First-principles data

compound	symmetry	case	theory	volume [Å³/atom]
TaAl	Cmcm	-	HSE06	17
Zn2SnTe2Se2	P2	pressure: 6 GPa	r2SCAN	26
Mo2RuNi	P4/mmm	-	PBEsol	14
CdHgZn2S4	P-42m	-	SOGGA	22
Rh3Ag2Sb	P-3m1	-	r2SCAN	16
FrCs3Br4	Cmmm	-	N12	50
Li2BaSnO4	I-42m	-	PBEsol	14
In2NP	P3m1	-	PBEsol	20